Computed values

crystal  case  theory  remark  result
AlMe3 adsorbed on amorphous SiO2 with 4.1 OH per nm²  coverage 0.69 per nm², intact  RPBE-D3//r2SCAN+rVV10  the same calculation in r2SCAN+rVV10 missed its lab check; one small patch, and a learned potential made the glass; the surface is metastable, as it has a lower form; at best metastable, as a reacted form is lower in r2SCAN+rVV10  adsorption energy with respect to half a free trimethylaluminium dimer -0.47 eV
AlCl₃ on unpassivated GaN(10-10)  molecular adsorption, coverage 1.01 nm⁻²  ωB97M-V//r2SCAN+rVV10  not checked against measurements; at best metastable, as a reacted form is lower in r2SCAN+rVV10  adsorption energy E_ads, with ½ E(Al₂Cl₆) as the adsorbate reference -2.91 eV
AlMe3 adsorbed on Si(100)-(2×1), with one OH and one H on each dimer, and every OH on the same side of the row  molecular adsorption, coverage 0.85 nm⁻²  HSE06-D3//r2SCAN+rVV10  not checked against measurements; at best metastable, as a reacted form is lower in r2SCAN+rVV10  adsorption energy with respect to half a free trimethylaluminium dimer -0.78 eV